First-principles data

formula, case, functional, remark, thermochemical threshold Eth(0 K) [eV]
the gas-phase ion-pair formation e⁻ + SnH2(C2H4) → SnH2⁻ + C2H4⁺ + e⁻, -, r2SCAN-D4//ωB97X-D3(BJ), not checked against measurements, 9.50
gas-phase dissociative electron attachment e⁻ + PMe2(NCO) → PMe2⁻ + NCO, -, CCSD(T)//ωB97X-D3(BJ), not checked against measurements, 3.26
gas-phase dissociative ionization e⁻ + nPr → C2H5⁺ + CH2 + 2 e⁻, parent molecule: propyl radical, B2GP-PLYP-D3(BJ)//ωB97X-D3(BJ), not checked against measurements, 12.20
gas-phase electron-impact dissociative ionization e + NbOF2 → NbF2⁺ + O + 2e, -, B2GP-PLYP-D3(BJ)//ωB97X-D3(BJ), not checked against measurements, 15.47
gas-phase dissociative ionization e⁻ + BBr3(PMe3) → BBr3⁺ + PMe3 + 2 e⁻, -, ωB97M-V//ωB97X-D3(BJ), not checked against measurements, 11.89
the gas-phase dissociative electron attachment e⁻ + TiCl(NH2)2 → TiCl(NH2)⁻ + NH2, -, r2SCAN-D4//ωB97X-D3(BJ), not checked against measurements, 3.34
the gas-phase dissociative electron attachment e⁻ + NEt2 → NEt + C2H5⁻, parent molecule: diethylaminyl radical, PBE0-D3(BJ)//ωB97X-D3(BJ), not checked against measurements, 3.47
the gas-phase dissociative electron attachment e⁻ + HfF2(NH3) → HfF(NH3) + F⁻, -, B2GP-PLYP-D3(BJ)//ωB97X-D3(BJ), not checked against measurements; the spin-orbit correction may lower a closed shell slightly too much, 3.35
gas-phase ion-pair formation e⁻ + La(SMe)3 → La(SMe)2⁺ + SMe⁻ + e⁻, -, ωB97M-V//ωB97X-D3(BJ), not checked against measurements, 7.28
gas-phase DEA reaction MoO2Br2 + e⁻ → MoO2Br + Br⁻, -, CCSD(T)//ωB97X-D3(BJ), not checked against measurements; some of this molecule's thresholds have a large triples correction, 0.31
gas-phase dissociative electron attachment e⁻ + GeMe2I2 → GeMeI2 + CH3⁻, -, ωB97M-V//ωB97X-D3(BJ), not checked against measurements, 3.14
the gas-phase dissociative electron attachment e⁻ + GeMe2 → GeMe⁻ + CH3, -, r2SCAN-D4//ωB97X-D3(BJ), not checked against measurements; a structure keeps a stray imaginary mode, 1.56
electron attachment to an isolated SnH(NH2)3 molecule with dissociation into neutral SnH(NH2)2 and the NH2⁻ anion, -, r2SCAN-D4//ωB97X-D3(BJ), not checked against measurements, 2.31
gas-phase dissociative ionization e⁻ + Ir(Me-amd)(CO)2 → Ir(Me-amd)(CO)⁺ + CO + 2 e⁻, "Me-amd: N,N'-dimethylacetamidinato", ωB97M-V//ωB97X-D3(BJ), not checked against measurements, 9.41
gas-phase dissociative ionization e⁻ + SnMe2I → SnMeI⁺ + CH3 + 2 e⁻, -, ωB97M-V//ωB97X-D3(BJ), not checked against measurements, 9.69
gas-phase DEA reaction WH5 + e⁻ → WH4 + H⁻, -, r2SCAN-D4//ωB97X-D3(BJ), not checked against measurements, 1.65
gas-phase DEA reaction Zr(SiCl3)Cl3 + e⁻ → Zr(SiCl3)Cl2 + Cl⁻, -, ωB97M-V//ωB97X-D3(BJ), not checked against measurements, 0.89
gas-phase electron-impact dissociative ionization e + SiO(OH) → Si(OH)⁺ + O + 2e, -, ωB97M-V//ωB97X-D3(BJ), not checked against measurements, 12.06
the gas-phase dissociative electron attachment e⁻ + ZrCp(NH2)3 → Zr(NH2)3 + Cp⁻, -, ωB97M-V//ωB97X-D3(BJ), not checked against measurements, 2.36
gas-phase dissociative electron attachment e⁻ + Si(OH)3(OEt) → Si(OH)2(OEt)⁻ + OH, -, r2SCAN-D4//ωB97X-D3(BJ), not checked against measurements, 4.45
gas-phase electron-impact dissociative ionization e + NiCl2(OH2) → NiCl(OH2)⁺ + Cl + 2e, -, CCSD(T)//ωB97X-D3(BJ), not checked against measurements, 11.42
the gas-phase ion-pair formation e⁻ + GeMe3(NHMe) → GeMe3⁻ + NHMe⁺ (rearranged) + e⁻, -, r2SCAN-D4//ωB97X-D3(BJ), not checked against measurements, 8.27
the gas-phase dissociative electron attachment e⁻ + BiH → Bi + H⁻, -, CCSD(T)//ωB97X-D3(BJ), not checked against measurements, 1.39
the gas-phase ion-pair formation e⁻ + InMe(NH3) → In(NH3)⁺ + CH3⁻ + e⁻, -, ωB97M-V//ωB97X-D3(BJ), not checked against measurements, 7.16